With r2SCAN+rVV10, we obtain for La5ScO9 (P3m1) a calculated band gap of 3.64 eV. Calculations on trigonal STe$_{5}$Zr$_{3}$ (P3m1) with DFT-LDA yield a calculated band gap of 0.00 eV. Calculations on tetragonal AgSeTl (P4/mmm) (under an applied pressure of 15 GPa) with WC yield a calculated band gap of 0.00 eV. With PW91+SOC, we obtain for trigonal Ge$_{2}$Sc$_{2}$Se$_{5}$ (P-3m1) a calculated band gap of 0.75 eV. When unstrained Fe (phase not stated) is measured, the band gap is 0 eV (a metal, no gap). Calculations on tetragonal elemental iron (Fe) (I4/mmm) (under uniaxial strain of -0.8% in the [100] direction) with GGA-PBEsol yield a calculated band gap of 0.00 eV. With r²SCAN, we obtain for cubic Li$_{3}$Zn (Fm-3m) a calculated band gap of 0.00 eV. Experiment gives unstrained LiNbO3 (R3c) a band gap of 4.0 eV (approximate). Calculations on ferroelectric LN (R3c) (under uniaxial strain of +2.4% in the [0001] direction) with GLLB-SC yield a calculated band gap of 5.99 eV. With GGA-PBE, we obtain for ZrPdSi2 (P21/m) (at 6 GPa) a calculated band gap of 0.00 eV. In the lab, Mg0.5Zn0.5O (alloy) shows a band gap of 4.5 eV (film, metastable solid solution). Calculations on orthorhombic MgO$_{2}$Zn (Cmmm) (biaxial ε$_{∥}$ = +0.8%, (001) plane) with LDA (VWN) yield a calculated band gap of 1.90 eV. With LDA+U, we obtain for Sr2TiNbO6 (P4/mmm) (+2.4% uniaxial strain along [110], other dimensions held) a calculated band gap of 0.00 eV. Calculations on InGa2Al3P6 (Cm) (+0.8% uniaxial strain along [001]) with GGA-PBEsol yield a calculated band gap of 1.35 eV. Calculations on orthorhombic Br$_{2}$HMgNa (Pmmm) with PBEsol+D3(BJ) yield a calculated band gap of 3.79 eV.